{"formula": "Mo(110), with half a layer of O in threefold hollows (2×1)", "case": "surface Mo atom (bonded to O and 10 Mo, and to S of the adsorbate; 1.1 Å below the adsorbate-free surface's top heavy atom) beside intact adsorbed MeSH, coverage 0.89 per nm²", "xc": "RPBE ΔSCF on r2SCAN+rVV10 geometries", "remark": "its lab check passed, but had no case like this; at best metastable, as a reacted form is lower", "binding energy Eb of the molybdenum 3d5/2 level with respect to the Fermi energy after calibration to one experimental line [eV]": 228.04, "molybdenum 3d5/2 core-electron binding energy shift (ΔCEBE) from the same level in the substrate [eV]": 0.15}